Computed values

With DFT-PBEsol, we obtain for chalcopyrite copper gallium diselenide in I-42d (-1% strain applied along the [001] axis) a softest optical mode frequency at q = 0 (negative if unstable) of 62.38 1/cm.
With PET-OMat-S (machine-learned potential), we obtain for MgCdSSe in R3m (+2.4% uniaxial strain along [0001]) a softest optical mode frequency at q = 0 (negative if unstable) of 49.18 1/cm.
Calculations on MoPtSe4 in Cmmm with SevenNet-l3i5 (machine-learned potential) yield a softest optical mode frequency at q = 0 (negative if unstable) of -52.76 1/cm.
Calculations on LiCuIn2S4 in I-4 with PET-OMAD-S (machine-learned potential) yield a softest optical mode frequency at q = 0 (negative if unstable) of 75.34 1/cm.
With PET-OMAD-S (machine-learned potential), we obtain for Y2GaSn2As in Amm2 a softest optical mode frequency at q = 0 (negative if unstable) of 44.75 1/cm.
With PET-MAD-S 1.6 (machine-learned potential), we obtain for TlAlAs2 in P4/mmm a softest optical mode frequency at q = 0 (negative if unstable) of 32.57 1/cm.
With PET-OMat-S (machine-learned potential), we obtain for D03 triiron aluminide (under an applied pressure of 10 GPa) a softest optical mode frequency at q = 0 (negative if unstable) of 251.9 1/cm.
Calculations on Al4PSb2As in Pmm2 with PET-MAD-S 1.6 (machine-learned potential) yield a softest optical mode frequency at q = 0 (negative if unstable) of 64.54 1/cm.
With PBE+D3(BJ), we obtain for 1T-nickel ditelluride in P-3m1 (-2% strain applied along the [0001] axis) a softest optical mode frequency at q = 0 (negative if unstable) of 85.88 1/cm.
With PET-MAD-S 1.6+D3(BJ) (machine-learned potential), we obtain for Sb2Se2Te in R-3m a softest optical mode frequency at q = 0 (negative if unstable) of 59.44 1/cm.
With PET-OMat-S (machine-learned potential), we obtain for ZrRuN2 in R-3m (+3.6% shear strain between [0001] and [1-100]) a softest optical mode frequency at q = 0 (negative if unstable) of 51.62 1/cm.
With DFT-PBE, we obtain for Sc4InN5 in R-3m a softest optical mode frequency at q = 0 (negative if unstable) of 94.56 1/cm.
With DFT-PBE, we obtain for L11 NiCu in R-3m (at 1.5 GPa) a softest optical mode frequency at q = 0 (negative if unstable) of 125.3 1/cm.
With r2SCAN+D3(BJ), we obtain for ScCu2InO4 in P-3m1 a softest optical mode frequency at q = 0 (negative if unstable) of 44.24 1/cm.
With DFT-PBEsol, we obtain for MgZn2Se3 in Imm2 a softest optical mode frequency at q = 0 (negative if unstable) of 63.14 1/cm, a mean electronic dielectric constant ε∞ of 6.346 and a direction-averaged n(0) of 2.519.
With DFT-PBE, we obtain for zirconia in Pca21 (under biaxial strain of +3% in the (100) plane, other dimensions fixed) a softest optical mode frequency at q = 0 (negative if unstable) of 107.5 1/cm, a mean electronic dielectric constant ε∞ of 5.489 and a direction-averaged n(0) of 2.343. Experiment gives unstrained ZrO2 (cubic, Fm-3m) a refractive index of 2.15 (probably yttria-stabilised). Experiment gives unstrained ZrO2 (phase not stated) an electronic permittivity of 4.8 (refractive index squared).
With DFT-PBE, we obtain for Ba2HgZnO4 in P4/mmm ((001)-plane biaxial strain: +1%) a softest optical mode frequency at q = 0 (negative if unstable) of 46.00 1/cm.
With CHGNet 0.3.0 (machine-learned potential), we obtain for BaSb2O6 in P-31m (+1.2% biaxial strain in the (0001) plane) a softest optical mode frequency at q = 0 (negative if unstable) of 77.68 1/cm.
With MACE-MPA-0 (machine-learned potential), we obtain for ScCu2AlO4 in C2/m a softest optical mode frequency at q = 0 (negative if unstable) of 92.05 1/cm.
Calculations on ZnSnSb2 in I-42d (at 2 GPa) with DFT-r2SCAN yield a softest optical mode frequency at q = 0 (negative if unstable) of 44.67 1/cm.
Calculations on Ta2Rh in I4/mcm with PET-OMAD-S (machine-learned potential) yield a softest optical mode frequency at q = 0 (negative if unstable) of 83.23 1/cm.
With DFT-PBEsol, we obtain for tin disulfide in Fd-3m (+2% strain applied along the [110] axis) a softest optical mode frequency at q = 0 (negative if unstable) of 57.02 1/cm.
Calculations on ordered Zr0.5Ti0.5Cu in Amm2 with PET-OMAD-S (machine-learned potential) yield a softest optical mode frequency at q = 0 (negative if unstable) of 116.7 1/cm.
Calculations on ordered Ga0.5Al0.5 in R-3m (under biaxial strain of -3% in the (0001) plane, other dimensions fixed) with PET-OMAD-S (machine-learned potential) yield a softest optical mode frequency at q = 0 (negative if unstable) of 102.1 1/cm.
Calculations on beryllium carbide in Fm-3m (-1.5% strain applied along the [110] axis) with DFT-PBEsol yield a softest optical mode frequency at q = 0 (negative if unstable) of 638.4 1/cm, a mean electronic dielectric constant ε∞ of 6.982 and a direction-averaged n(0) of 2.642. Experiment gives unstrained Be2C (Fm-3m) a refractive index of 2.635.
Calculations on ordered CdSe0.5Te0.5 in P3m1 with SevenNet-0 (machine-learned potential) yield a softest optical mode frequency at q = 0 (negative if unstable) of 32.87 1/cm.
With MACE-MPA-0 (machine-learned potential), we obtain for tetragonal tungsten trioxide in P4/nmm ((110)-plane biaxial strain: -1.5%) a softest optical mode frequency at q = 0 (negative if unstable) of -128.8 1/cm.
With DFT-PBEsol, we obtain for NaCl-type barium telluride (-3% strain applied along the [111] axis) a softest optical mode frequency at q = 0 (negative if unstable) of 94.71 1/cm, a mean electronic dielectric constant ε∞ of 6.415 and a direction-averaged n(0) of 2.533. In the lab, unstrained BaTe (Fm-3m) shows a refractive index of 2.44 (at 589 nm). In the lab, unstrained BaTe (rock-salt, Fm-3m) shows an electronic permittivity of 5.3.
With GFN1-xTB (tight binding), we obtain for a sheet of ZrSe2 (+2.4% uniaxial strain along a shortest lattice vector) a softest optical mode frequency at q = 0 (negative if unstable) of 102.0 1/cm.
With DFT-PBE, we obtain for HfZr2TiO8 in Cmmm ((001)-plane biaxial strain: -3%) a softest optical mode frequency at q = 0 (negative if unstable) of 51.67 1/cm, a mean electronic dielectric constant ε∞ of 5.655 and a direction-averaged n(0) of 2.378.
Calculations on Cd6As3Bi in R-3m with MACE-MPA-0 (machine-learned potential) yield a softest optical mode frequency at q = 0 (negative if unstable) of -53.14 1/cm.
Calculations on IrSi2 in Fm-3m (+2.4% uniaxial strain along [001]) with PET-OMAD-S (machine-learned potential) yield a softest optical mode frequency at q = 0 (negative if unstable) of 261.0 1/cm.